Simulation summary

product complex for the gas-phase ligand-exchange reaction WH<sub>2</sub>Cl<sub>4</sub> + SiH<sub>4</sub> → WH<sub>3</sub>Cl<sub>3</sub> + SiH<sub>3</sub>Cl, singlet state by r2SCAN-D4//ωB97X-D3(BJ) (ωB97X-V for some structures) (remark: not checked against measurements) => H − H(separated reactants) at 298 K -40.9 kJ/mol
diamond cubic Si, Bi<sub>Si</sub>-Si<sub>i</sub> associate, charge 0, spin 1/2, about Cs symmetry, nucleus: Si with 4 Si at 2.29 to 2.45 Å and 1 Bi at 3.06 Å, part of the defect, 3.06 Å from the atom with the most spin by hybrid DFT (HSE06) (remark: the isotropic part lacks core polarization) => ²⁹Si a<sub>iso</sub> -11.5 MHz, ²⁹Si dipolar hyperfine coupling T (A∥ = a<sub>iso</sub> + 2T) -7.51 MHz
a-Ga-Zn-O (cation ratio Ga:Zn = 5:1), O atom (bonded to 3 Ga at 1.80 to 1.93 Å), pristine, quenched model 4 by HSE06 on r2SCAN geometries (remark: such values missed their lab check; a learned potential made the glass) => ¹⁷O quadrupole coupling C_Q (eQV_zz/h) 6.26 MHz
Ta<sub>2</sub>N (P-3m1), freestanding 1.47 nm (0001) film, 9-atomic-layer slab, both surfaces Ta-terminated, unrelaxed spacing of 1.26 Å to the subsurface N layer, T = 300 K, transport along [11-20] by PBEsol on rescaled r2SCAN geometries (remark: not checked against measurements) => width-normalized ballistic conductance 10.2 G₀/nm, ballistic conductance per unit area 0.540 ×10¹⁵ S/m², (G<sub>bal</sub>/A)/(G<sub>bal</sub>/A)_bulk 0.781, σ/σ<sub>bulk</sub> (same constant τ) 0.570
homogeneous gas-phase silylation step Mo(CH<sub>2</sub>CHCH<sub>2</sub>)<sub>4</sub> + Si<sub>2</sub>H<sub>6</sub> → Mo(CH<sub>2</sub>CHCH<sub>2</sub>)<sub>3</sub>(SiH<sub>3</sub>) + SiH<sub>3</sub>CH<sub>2</sub>CHCH<sub>2</sub> by PBE0-D3(BJ)//ωB97X-D3(BJ) (remark: not checked against measurements) => ΔH<sub>r</sub>(T = 298 K) 0.4 kJ/mol
Al2La (Fd-3m), interstitial O next to a vacancy of Al by DFT (PBEsol) (remark: not checked against measurements) => formation energy above that of the most favorable O site, at the Al-rich extreme where the formation energy of a native defect falls to zero 1.86 eV, formation energy above that of the most favorable O site, at the La-rich extreme where the formation energy of a native defect falls to zero 0.66 eV, formation energy above that of the most favorable O site, for chemical potentials at the middle of their allowed range 1.26 eV
amorphous In-Ga-Zn-O (In:Ga:Zn = 2:1:3), hydroxyl's H at an O vacancy holding two H (charge +2) by LAK on r2SCAN geometries (remark: such values missed their lab check, which had only other elements; a learned potential made the glass; some sites include a lasting rearrangement of the glass) => ²H C_Q magnitude (mean of 7 sites) 0.213 MHz, lowest absolute value of C_Q(²H) across 7 sites 0.114 MHz, unsigned quadrupolar coupling C_Q of the ²H nucleus, greatest value among 7 sites 0.301 MHz, variability (1 SD) in the magnitude of the ²H QCC (C_Q) across 7 sites 0.068 MHz
a-In-Zn-O (cation ratio In:Zn = 2:1), Zn atom (bonded to 4 O at 1.92 to 1.99 Å), pristine, quenched model 3 by DFT (r2SCAN) (remark: such values missed their lab check; a learned potential made the glass) => ⁶⁷Zn NQCC (C_Q) -13.8 MHz, EFG tensor asymmetry 0.62
polar o-HfO<sub>2</sub> with 6.25% of the cations replaced by Gd and 1.56% of the O sites left vacant as compensation, in-plane lattice fixed to the polar phase's (001) plane at +3% biaxial strain, most stable orientation of this phase, one Hf<sub>30</sub>Gd<sub>2</sub>O<sub>63</sub> special quasirandom structure by r2SCAN+rVV10 (remark: not checked against measurements) => energy relative to the polar o-phase (Pca2_1) film -26.9 meV per formula unit
gas-phase reaction WCl<sub>5</sub> + H<sub>2</sub>O<sub>2</sub> → W(OOH)Cl<sub>4</sub> + HCl by ωB97M-V//ωB97X-D3(BJ) (remark: this method missed its lab check on transition metals' reaction enthalpies; strong spin-orbit coupling is left out) => ΔH<sub>r</sub>(T = 298 K) -28.4 kJ/mol, reaction Gibbs energy Δ<sub>r</sub>G at 100 °C and 1 bar -23.3 kJ/mol, reaction Gibbs energy Δ<sub>r</sub>G at 200 °C and 1 bar -22.3 kJ/mol, reaction Gibbs energy Δ<sub>r</sub>G at 300 °C and 1 bar -21.5 kJ/mol, reaction Gibbs energy Δ<sub>r</sub>G at 400 °C and 1 bar -20.9 kJ/mol
amorphous In-Ga-Zn-O (In:Ga:Zn = 1:1:2), O atom (bonded to 1 Ga and 3 Zn; 3.06 Å from the defect) (the higher in coupling of 2 such) at interstitial H (charge -1; as H on metal; nearest metals Zn at 1.6 Å, In at 1.9 Å, Ga at 2.5 Å, Ga at 3.0 Å and Ga at 3.4 Å) by HSE06 on r2SCAN geometries (remark: such values missed their lab check; a learned potential made the glass; usually not the lowest form at this charge; includes a lasting rearrangement of the glass) => ¹⁷O quadrupole coupling C_Q (eQV_zz/h) -1.46 MHz
4H-SiC, S incorporated on the C sublattice adjacent to vanadium incorporated on the Si sublattice, 4H polytype, charge +3, on the C site with 4 Si at 1.89 Å and the Si site with 4 C at 1.88 to 1.89 Å, atom: V with 4 C at 1.90 to 2.19 Å, 1 S at 2.47 Å and 3 Si at 2.58 to 2.59 Å, part of the defect by DFT (r2SCAN) => ground-state partial charge on vanadium from Bader analysis 1.59 e
ordered ZnSe<sub>0.25</sub>S<sub>0.75</sub> (P-43m), Pt<sub>Zn</sub>, chemically ordered alloy by DFT (r2SCAN) (remark: this charge state isn't settled) => QTAIM charge of the Pt atom with the defect in the +1 charge state 0.37 e
oxygen vacancy (V_O) close to the interface between amorphous La<sub>2</sub>O<sub>3</sub> and amorphous HfO<sub>2</sub>, d<sub>int</sub> = 0.5 Å (in a-HfO<sub>2</sub>, from interface #1) by HISS (remark: one site in one model; a lower structure may be missing; the same calculation in HSE06 missed its lab check) => +2/+1 CTL referenced to the VBM of amorphous La<sub>2</sub>O<sub>3</sub> 4.07 eV
corundum (Al<sub>2</sub>O<sub>3</sub>), Zn<sub>Al</sub>-Zr<sub>Al</sub> associate, energetically preferred configuration in each charge state by HSEsol (remark: the supercell may bias an open shell's anisotropy; not checked against measurements) => linear strain dependence of the formation energy under in-plane biaxial tension on (001), defect charge +1, Fermi level pinned at the valence band edge -353 meV/%, strain sensitivity of the defect formation energy under [100] uniaxial tensile stress, signed minimum over orientations (q = +1, Fermi level at VBM) -142 meV/%, max ∂E<sub>form</sub>/∂ε for [100] uniaxial stress, tension positive, maximum taken over orientations, charge state q = +1, ε<sub>F</sub> = VBM -115 meV/%
N on Si's site near the interface of SiO2 on Si(001) (model 3), Si side of interface 1, d = 3.9 Å by hybrid DFT (HSE06) (remark: one site in one model; one charge is only metastable; this method missed its lab check) => (+1/0) charge transition level above the Si VBM -0.03 eV